Task: estimate the r²SCAN+rVV10 result for a freestanding (001)-oriented tetragonal ZrO₂ (P42/nmc) thin film with a thickness of 6 cation layers (indexed on a 3.6 × 3.6 × 5.2 Å cell, with 2 × (O replaced by NH) on each face per 26 Å² cell) (remark: not checked against measurements; the bare film is only metastable).
Answer: surface functionalization energy per O replaced by NH (from the bare film, reactant NH₃, byproduct H₂O, negative if downhill) 1.147 eV